half-Heusler LaPdBi | r²SCAN | bulk modulus B0 77 GPa
orthorhombic Zn6STe5 (space group C222, orthorhombic) | GGA-PBEsol | bulk modulus B0 54 GPa
tetragonal Ga2AlAsSb2 (space group I-4m2, tetragonal) | r²SCAN | bulk modulus B0 65 GPa
orthorhombic HfSe5 (space group Cmcm, orthorhombic) | PET-OMAD-S+D3(BJ) (machine-learned potential) | bulk modulus B0 38 GPa